First-principles data

Crystal & System & Theory & Remark & Forward reaction barrier [eV] & Reverse activation energy [eV] & Total-energy change from initial to final state [eV] \\
\hline
normal In-O bond near the amorphous SiO$_{2}$/amorphous InGaZnO$_{4}$ interface (model 2) & 0.4 Å into the amorphous SiO2 from interface 1, total charge 0, reaction: In-O + HF → In-F + H-O & hybrid DFT (HSE06) & one path at one site in one model; the bonds that change differ from those named; not checked against measurements & 1.38 & 0.06 & 1.32 \\